{"compound": "K2TaNbO6", "space_group": "R3m", "method": "DFT-PBE", "electron effective mass [m_e]": 0.42}
{"compound": "zinc-blende AlP", "space_group": "F-43m", "system": "+1.6% biaxial strain in the (001) plane, other dimensions held", "method": "PBEsol+D3(BJ)", "electron effective mass [m_e]": 0.32}
{"compound": "monoclinic Br3 Cl3 La2", "space_group": "Pm", "system": "strained +3.6% in shear between [010] and [001]", "method": "DFT-PBE", "remark": "doubtful", "electron effective mass [m_e]": 6.71}
{"compound": "monoclinic magnesium scandium hafnium oxide (MgSc6HfO12)", "space_group": "C2", "system": "biaxially strained by -1% in the (001) plane", "method": "DFT-PBE", "electron effective mass [m_e]": 0.78}
{"compound": "orthorhombic vanadium pentoxide", "space_group": "Pmmn", "system": "-1% strain applied along the [100] axis", "method": "DFT (LDA)", "electron effective mass [m_e]": 1.92}
{"compound": "rhombohedral indium scandium oxide (In3ScO6)", "space_group": "R3", "method": "DFT-PBE", "electron effective mass [m_e]": 0.26}
{"compound": "rhombohedral Al4 As1 P3", "space_group": "R3m", "system": "strained +4.5% in shear between [0001] and [11-20]", "method": "PBE+D3(BJ)", "electron effective mass [m_e]": 0.34}
{"compound": "rhombohedral Be4 Cd1 S4 Te1", "space_group": "R3m", "method": "DFT-PBE", "electron effective mass [m_e]": 0.42}
{"compound": "orthorhombic B1 Br4 Na1", "space_group": "Cmcm", "method": "DFT (LDA)", "remark": "doubtful", "electron effective mass [m_e]": 0.92}
{"compound": "orthorhombic Ag5 Cl2 P1 S4", "space_group": "Amm2", "method": "DFT-r2SCAN", "electron effective mass [m_e]": 0.26}
{"compound": "Mo1 S2 Te2 W1", "system": "two-dimensional crystal, under an in-plane biaxial strain of +1.2%", "method": "rev-vdW-DF2", "electron effective mass [m_e]": 0.44}
{"compound": "HgBeS2", "space_group": "P3m1", "method": "DFT-PBEsol", "electron effective mass [m_e]": 0.14}
{"compound": "monoclinic Ag1 H8 Li2 N4 Na1", "space_group": "C2", "system": "+2.4% strain applied along the [001] axis", "method": "vdW-DF2", "electron effective mass [m_e]": 0.56}
{"compound": "hafnium zirconium sulfide (HfZrS4)", "system": "two-dimensional crystal", "method": "r2SCAN+rVV10", "remark": "doubtful", "electron effective mass [m_e]": 0.48}
{"compound": "hexagonal Mo1 Se2 Te2 W1", "space_group": "P-6m2", "method": "DFT (LDA)", "electron effective mass [m_e]": 0.42}
{"compound": "trigonal nickel(III) phosphate", "space_group": "P3121", "method": "DFT-PBE", "remark": "doubtful: the gap is so narrow that the bands may be inverted", "electron effective mass [m_e]": 2.58}
{"compound": "rhombohedral C2 K2 O6 Sr1", "space_group": "R-3m", "method": "DFT-PBEsol", "remark": "doubtful", "electron effective mass [m_e]": 0.68}
{"compound": "orthorhombic niobium pentoxide", "space_group": "Pbam", "system": "+1% strain applied along the [010] axis", "method": "DFT (LDA)", "electron effective mass [m_e]": 1.01, "experimental value": "unstrained Nb2O5 (phase not stated): electron mass = 3 m_e (density-of-states)"}
{"compound": "ZnPtF6", "space_group": "R-3", "system": "+1% uniaxial strain along [11-20], other dimensions held", "method": "WC", "remark": "doubtful", "electron effective mass [m_e]": 3.26}
{"compound": "y-yttrium disilicate", "system": "-2% strain applied along the [100] axis", "method": "DFT-PBEsol", "electron effective mass [m_e]": 0.48}
{"compound": "orthorhombic magnesium zinc selenide (MgZn2Se3)", "space_group": "Imm2", "system": "+4.5% [001] uniaxial strain, lateral dimensions fixed", "method": "GLLB-SC", "electron effective mass [m_e]": 0.16}
{"compound": "lanarkite (Pb2SO5)", "system": "-1% strain applied along the [010] axis", "method": "DFT-PBE", "electron effective mass [m_e]": 0.58}
{"compound": "rhombohedral cadmium zinc telluride (CdZnTe2)", "space_group": "R3m", "system": "biaxially strained by -1.2% in the (0001) plane", "method": "PBE+D3", "electron effective mass [m_e]": 0.06}
{"compound": "La2YAlO6", "space_group": "C2/m", "method": "DFT (LDA)", "electron effective mass [m_e]": 1.20}
{"compound": "Pb2SnSe2Te", "space_group": "P3m1", "system": "at 1.5 GPa", "method": "DFT-PBE", "remark": "doubtful: the gap is so narrow that the bands may be inverted", "electron effective mass [m_e]": 0.11}
{"compound": "cubic thallium fluoride", "space_group": "Pm-3m", "method": "DFT-PBEsol", "electron effective mass [m_e]": 0.20}
{"compound": "sodium sulfate-V", "system": "+3% equibiaxial strain in (001), other strain components zero", "method": "rSCAN", "electron effective mass [m_e]": 0.53}
{"compound": "trigonal Ge2 In2 O5", "space_group": "P-3m1", "method": "rVV10", "electron effective mass [m_e]": 0.16}
{"compound": "monoclinic indium gallium selenide (InGa3Se4)", "space_group": "Cm", "method": "optB88-vdW", "electron effective mass [m_e]": 0.10}
{"compound": "tetragonal indium scandium aluminum nitride (InSc2AlN4)", "space_group": "P-4m2", "system": "+1.5% equibiaxial strain in (001), other strain components zero", "method": "DFT-r2SCAN", "electron effective mass [m_e]": 0.31}
{"compound": "orthorhombic Al1 B1 N2", "space_group": "Amm2", "system": "at 1.5 gigapascals", "method": "DFT-r2SCAN", "electron effective mass [m_e]": 0.45}
{"compound": "tetragonal lanthanum silver titanium oxide (LaAgTi2O6)", "space_group": "P4/mmm", "method": "DFT-PBEsol", "electron effective mass [m_e]": 0.61}